Compound & Symmetry & Functional & Electronic contribution to the dielectric constant & ε$_{ionic}$ & Refractive index n & Linear birefringence & Optical reflectivity at photon energies below E$_{g}$ & Electronic polarizability α$_{e}$ [Å³ per formula unit] \\
\hline
AuCrSe2 & R-3m & r2SCAN and PBEsol+U & 11.8 & 0.98 & 3.44 & 0.235 & 0.302 & 16.8 \\